Simulation summary

1. SbAsP2 [P1]: revPBE+D3(BJ) (remark: doubtful: it includes the strain energy of another functional's geometry) mixing energy relative to AsP and SbP in the Cmc21 structure 16.68 meV atom⁻¹
2. YSc2AlN4 [Pmm2]: PBE (remark: doubtful) m_e* 0.21 m₀